InLiH<sub>2</sub>F<sub>2</sub> [R3m] was studied in SevenNet-l3i5+D3(BJ) (machine-learned potential), where its lowest zone-centre optic mode frequency (negative when imaginary) equals -311.1 cm-1.

Within PBE, YLuAl2O6 [I-42m] (at 10 GPa) is found to have a lowest zone-centre optic mode frequency (negative when imaginary) of -187.4 cm-1.

Ag<sub>3</sub>Bi [Pm-3m] was studied in PBEsol, where its lowest zone-centre optic mode frequency (negative when imaginary) equals 68.22 cm-1.

Within PBE, MgScS<sub>2</sub>I [I-4m2] (lattice parameters set to MgScSe<sub>2</sub>I values) (remark: doubtful) is found to have a lowest zone-centre optic mode frequency (negative when imaginary) of -149.6 cm-1.

1T-TaSe<sub>2</sub> (-1.5% isotropic strain within the (0001) plane) was studied in PBE+D3(BJ), where its lowest zone-centre optic mode frequency (negative when imaginary) equals 156.9 cm-1.

HgZnSiTe<sub>4</sub> [I-4] was studied in PET-OMAD-S (machine-learned potential), where its lowest zone-centre optic mode frequency (negative when imaginary) equals 37.78 cm-1.

CuPt-ordered InGaP<sub>2</sub> [R3m] (-1.5% isotropic strain within the (0001) plane) was studied in GFN1-xTB (tight binding), where its lowest zone-centre optic mode frequency (negative when imaginary) equals 52.25 cm-1.

WS<sub>2</sub> [P6<sub>3</sub>/mmc] ((0001) biaxial strain, ε<sub>∥</sub> = +2%, ε<sub>⊥</sub> = 0) was studied in PET-OMat-S+D3(BJ) (machine-learned potential), where its lowest zone-centre optic mode frequency (negative when imaginary) equals 20.77 cm-1.